Computed values

[RuOF₄(OH)]- (solvent: water), octahedral, spin multiplicity 1 by B3LYP-D4/C-PCM with no outer waters -> highest harmonic wavenumber 3671 cm-1